First-principles data

HSE06 predicts that Na3BrCl2 (P-3m1) has a calculated least direct gap of 5.53 eV.